First-principles data

When the reaction Hf-O-H* + GaMe3 → Hf-O-GaMe2* + CH4 (next cycle's ligand exchange; following O-H* + HfCl4 → O-HfCl3* + HCl and then O-HfCl3* + H2O → O-HfCl2(OH)* + HCl and then O-HfCl2(OH)* + H2O → O-HfCl(OH)2* + HCl and then O-HfCl(OH)2* + H2O → O-Hf(OH)3* + HCl; the grafted Hf is bonded to one O and one OH of the surface) on α-cristobalite SiO$_{2}$(101) surface with a single-silanol density of 4.9 nm⁻² (1.63 nm² cell) is calculated with transition-state theory on RPBE//r2SCAN+rVV10 (remark: r2SCAN+rVV10 missed its lab check on barriers), the log10 of the reaction rate per free site in s⁻¹ from the gas at 1 Torr and 100 °C is -12.1, the log10 of the reaction rate per free site in s⁻¹ from the gas at 1 Torr and 200 °C is -9.7, the log10 of the reaction rate per free site in s⁻¹ from the gas at 1 Torr and 300 °C is -8.1 and the log10 of the reaction rate per free site in s⁻¹ from the gas at 1 Torr and 400 °C is -6.9. We ran transition-state theory on HSE06-D3(BJ)//r2SCAN+rVV10 with a ωB97M-V cluster correction on the etch step (*C)3SiH + H2O(g) → (*C)2SiH(OH) + *CH (H2O breaking the Si-C back bond) on 4H-SiC(0001):H (1 H per top Si) (0.98 nm² cell) (remark: r2SCAN+rVV10 missed its lab check on barriers; on the hexagonally stacked one of this polytype's two terraces) and found that its log10 of the reaction rate per free site in s⁻¹ from the gas phase at 1 Torr and 25 °C is -37.3, its log10 of the reaction rate per free site in s⁻¹ from the gas phase at 1 Torr and 250 °C is -20.4, its log10 of the reaction rate per free site in s⁻¹ from the gas phase at 1 Torr and 600 °C is -11.4 and its log10 of the elementary-step rate constant in s⁻¹ from the adsorbed state at T = 25 °C is -31.3. When the reaction N-BCl2* + N2H4 → N-BCl(NHNH2)* + HCl (co-reactant's ligand exchange; following N-H* + BCl3 → N-BCl2* + HCl; the grafted B is bonded to one NH of the surface) on β-Si3N4(0001) with 6.0 NH2 and 6.0 NH per nm² (1.50 nm² cell) is calculated with transition-state theory on r2SCAN+rVV10 (remark: this method missed its lab check on barriers; the products lie above the transition state), the log10 of the reaction rate per free site in s⁻¹ from the gas at 1 Torr and 400 °C is 4.3, the log10 k$_{ads}$→TS (k in s⁻¹) at 100 °C is 5.6, the log10 k$_{ads}$→TS (k in s⁻¹) at 200 °C is 7.2, the log10 k$_{ads}$→TS (k in s⁻¹) at 300 °C is 8.2 and the log10 k$_{ads}$→TS (k in s⁻¹) at 400 °C is 8.9. When the reaction PH3(g) + Cl* → PH2* + HCl(g) (exchange with a surface group; the two bonds swap partners) at a surface Ge atom next to Ge on Si(001)-(2×1)-Cl surface (2.36 nm² cell) is calculated with transition-state theory on r2SCAN+rVV10 (remark: not checked against measurements), the log10 of the reaction rate per free site in s⁻¹ from the gas at 1 Torr and 400 °C is -1.8, the log10 of the reaction rate per free site in s⁻¹ from the gas at 1 Torr and 600 °C is -0.8, the log10 of the reaction rate per free site in s⁻¹ from the gas at 1 Torr and 800 °C is -0.1 and the log10 of the reaction rate per free site in s⁻¹ from the gas at 1 Torr and 1000 °C is 0.4.